Calculated properties

[DFT-r2SCAN] Sc2Co3Pt (R-3m): magnetic moment on the scandium atom = -0.36 μB, magnetic moment on the cobalt atom = 1.65 μB
[r²SCAN+rVV10] Ca2CeN2 (R-3m): magnetic moment on the cerium atom = 0.52 μB, magnetic moment on the nitrogen atom = -0.03 μB
[DFT-r2SCAN] Na4(O2)F5 (C2/m): magnetic moment on the oxygen atom = 0.28 μB
[DFT-r2SCAN] TlLaCu2F8 (I422): magnetic moment on the copper atom = 0.76 μB, magnetic moment on the fluorine atom = 0.06 μB
[DFT-r2SCAN] Sr2Ca3Mg3 (Immm): magnetic moment on the strontium atom = 0.07 μB
[DFT-r2SCAN] LaP6N12H4 (Aem2): magnetic moment on the lanthanum atom = 0.22 μB
[r²SCAN+U] Tutton's salt Rb2Fe(SO4)2·6H2O: magnetic moment on the iron atom = 3.48 μB
[DFT-r2SCAN] Ti6MnP2 (P-62m): magnetic moment on the manganese atom = 1.88 μB
[r²SCAN+rVV10] KInNbCl6 (P-31c): magnetic moment on the niobium atom = 0.66 μB
[DFT-r2SCAN] NaCdF4 (P21/c): magnetic moment on the cadmium atom = 0.24 μB
[DFT-r2SCAN] Y2Ni15Ga2 (R-3m): magnetic moment on the yttrium atom = -0.06 μB
[DFT-r2SCAN] YCoCuGe2 (I-4m2): magnetic moment on the cobalt atom = 1.49 μB, magnetic moment on the copper atom = 0.07 μB